DFT results

ZrGe2O6 [Cm] was studied in PBEsol, where its calculated smallest direct gap equals 3.887 eV.

ZrCuGe [I4/mmm] (in the CuTiGe lattice) was studied in PBEsol, where its density of states within about 0.2 eV of the Fermi level equals 0.278 states/eV per atom, its resistivity times mean free path, ρλ (mean over directions) equals 16.35 10⁻¹⁶ Ω m² and its resistivity times mean free path, ρλ (in the basal plane) equals 15.50 10⁻¹⁶ Ω m².